Computed values

Hf₂Zr₃Zn [P4/mmm] | DFT-r2SCAN | Im ε_inter at ħω = 3 eV 14 | Im ε_inter at ħω = 5 eV 9.1
Gd2Zn17 [R-3m] | DFT-r2SCAN | Im ε_inter at ħω = 3 eV 22 | Im ε_inter at ħω = 5 eV 5.5
Ag2CoGaF7 [Imma] | DFT-HSE06 | computed band gap 2.90 eV
Au₈InGa₂ [C2/m] | DFT-r2SCAN | reflectivity for light of wavelength 450 nm 69 % | reflectivity for light of wavelength 550 nm 72 % | reflectivity for light of wavelength 633 nm 73 % | reflectivity for light of wavelength 650 nm 74 %
Li₄RhHfO₆ [C2] | DFT-r2SCAN | magnitude of the Rh spin magnetic moment with spin-orbit coupling 0.52 μB | total spin magnetic moment with spin-orbit coupling 0.99 μB per formula unit
CaIrGaSn [Cmc2₁] | DFT-r2SCAN | occupation n_5s per Sn atom 1.4 | mean energy of the filled tin 5s states measured from the Fermi level -7.68 eV | occupation n_5p per Sn atom 2.9 | mean energy of the filled tin 5p states measured from the Fermi level -3.17 eV
VMo₂ [Cmcm] | DFT-r2SCAN | energy width ΔE of the hyperbolic window 0.00 eV | mean interband ε″ (800–2500 nm) 50
TiV₂Mo₆ [C2/m] | DFT-r2SCAN | wavelength of the reflectance dip 400 nm | reflectivity at the dip 54 %
Ba₃NiSb₂O₉ [P3̄m1] | r2SCAN+U | energy separation to the next valence band of the same spin 0.01 eV
La₄RuCu₃ [P4/mmm] | DFT-r2SCAN | small-sphere absorption in water over the 400–700 nm range 17 μm²/μm³ | small-sphere absorption in water over the 700–1350 nm range 7.2 μm²/μm³
Ta₂W₄Mo [R3̄m] | DFT-r2SCAN | free-carrier plasma energy without interband screening 6.17 eV | minimum principal-axis bare plasma energy ħω_p,min 5.56 eV | negative of the ratio of the real to the imaginary part of the permittivity at 633 nm 0.04 | solar absorptance α_s (opaque) 37 % | VLT (10 nm film) 18 % | energy width ΔE of the hyperbolic window 0.00 eV
Ni₈Si₂Sb [C2/m] | DFT-r2SCAN | Drude plasma frequency 3.49 eV | rms Fermi velocity ⟨v_F²⟩^(1/2) 2.82 ×10⁵ m/s | electrical resistivity times electron MFP 12.2 ×10⁻¹⁶ Ω m² | min. plasma freq. 2.78 eV | largest intraband plasma frequency 4.31 eV | electrical resistivity times electron mean free path (ρ·λ) for transport along the best axis 8.12 ×10⁻¹⁶ Ω m²
Sc3NiRu2In3 [P-62m] | DFT-r2SCAN | shear modulus G 33.2 GPa | modulus of elasticity 91.1 GPa | transverse contraction ratio 0.37 | crystal density 7.49 g/cm3 | bulk modulus of elasticity 116 GPa | universal anisotropy 0.71
Ba₃Ga₃N₅ [P1̄] | DFT-r2SCAN | band gap pressure coefficient 48.4 meV/GPa | computed ∂E_g/∂(ln V) -4.50 eV | computed V(∂E_g^dir/∂V) -5.01 eV | bulk modulus of elasticity 92.9 GPa
CaLaMgAg [P4mm] | DFT-r2SCAN | energy width ΔE of the hyperbolic window 0.00 eV | mean interband ε″ (800–2500 nm) 38
SrScO(AsO₄) [C2/c] | DFT-r2SCAN | volume per atom 13.7 Å³ per atom